Compound & Space group & System & Method & Remark & Result \\
\hline
wurtzite CdS & - & Sb_Cd & DD-RSH-CAM & a charge may not be stable & emission linewidth at 300 K for electron capture by the +2 charge state 0.42 eV \\
wurtzite AlN & - & La_Al & DD-RSH-CAM & - & emission linewidth at 300 K for electron capture by the +1 charge state 0.62 eV \\
corundum (Al2O3) & - & Pd_Al & DD-RSH-CAM & - & emission linewidth at 300 K for electron capture by the 0 charge state 0.94 eV \\
anatase TiO2 & I41/amd & Sn on Ti's site & DD-RSH-CAM & a charge may not be stable & emission linewidth at 300 K for electron capture by the +1 charge state 0.78 eV \\
Si2CN4 & Aea2, no. 41 & S_N, on the 8b site with 1 C neighbours at a mean 1.21 Å & DD-RSH-CAM & this method missed its lab check on levels & emission linewidth at 300 K for electron capture by the +1 charge state 1.04 eV \\
h-BN & - & Hf_B & DD-RSH-CAM & this method missed its lab check on levels & photoluminescence linewidth at 300 K for recombination of a valence-band hole with the defect in charge state 0 0.77 eV \\
zincblende BAs & - & Co_B & DFT-HSE06 & this method missed its lab check on levels & emission linewidth at 300 K for electron capture by the 0 charge state 0.23 eV \\
tetragonal perovskite PbTiO3 & - & Cl_O, on the 1b site with 1 Ti neighbours at a mean 1.76 Å & DD-RSH-CAM & this method missed its lab check on levels & photoluminescence linewidth at 300 K for recombination of a valence-band hole with the defect in charge state 0 0.70 eV \\
α-Si3N4 & - & Cd_Si, on the 6c site with 4 N neighbours at a mean 1.73 Å & DFT-HSE06 & - & emission linewidth at 300 K for electron capture by the -1 charge state 0.68 eV \\
ZnInGaO4 & R3m, no. 160 & Ag_Ga & DFT-HSE06 & - & photoluminescence linewidth at 300 K for recombination of a valence-band hole with the defect in charge state -1 0.60 eV \\
InAl7N8 & Cm & Ca on Al's site, an ordered alloy, on the 2a site with 4 N neighbours at a mean 1.91 Å & DD-RSH-CAM & this method missed its lab check on levels & emission linewidth at 300 K for electron capture by the 0 charge state 0.58 eV \\
B-Ta2O5 & C2/c & interstitial Si & DFT-HSE06 & a lower state may be missing; this method missed its lab check on levels & photoluminescence linewidth at 300 K for recombination of a valence-band hole with the defect in charge state +3 0.70 eV \\
alpha-Ge & - & Te_Ge & DFT-HSE06 & an unsure finite-size correction; this method missed its lab check on levels & photoluminescence linewidth at 300 K for recombination of a valence-band hole with the defect in charge state +1 0.21 eV \\
normal spinel MgAl2O4 & - & Na_Mg & DD-RSH-CAM & a lower state may be missing; this method missed its lab check on levels & emission linewidth at 300 K for electron capture by the 0 charge state 0.89 eV \\
zincblende AlP & - & Mo_i & DD-RSH-CAM & a lower state may be missing; this method missed its lab check on levels & photoluminescence linewidth at 300 K for recombination of a valence-band hole with the defect in charge state 0 0.27 eV \\
C-type Y2O3 & - & vanadium substitutional on Y, on the 24d site with 6 O neighbours at a mean 2.28 Å & DFT-HSE06 & this method missed its lab check on levels & emission linewidth at 300 K for electron capture by the +1 charge state 0.79 eV \\